First-principles data

Y3Zn3Al8 [Immm] was studied in r2SCAN meta-GGA, where its ρλ along the worst axis equals 30.7 ×10⁻¹⁶ Ω m².
IrSn [P6/mmm] was studied in r2SCAN meta-GGA, where its mean imaginary part of the interband dielectric function from 800 to 2500 nm equals 9.0.